DFT results

formula; space group; case; functional; result
cubic RuSi; Pm-3m; lanthanum diffusion by exchange with a vacancy, on Si's site, paired with a vacancy of Si; r2SCAN; "Q_Bader(La), lowest-energy state 1.04 e; magnetic moment of La in the lowest-energy state 0 μB; relaxation volume Ω_rel of the lowest-energy state 11.8 Å³; d_min(La-Ru) in the lowest-energy configuration 2.64 angstrom; d_min(La-Si) in the lowest-energy configuration 3.01 angstrom"
cubic AlMo3; Pm-3n; lanthanum at the molybdenum position (La_Mo); r2SCAN; "La Bader charge 0.48 e; La site moment, m(La) 0 μB; Ω_rel 14.0 Å³; minimum La-Mo distance 2.54 angstrom; minimum La-Al distance 2.87 angstrom"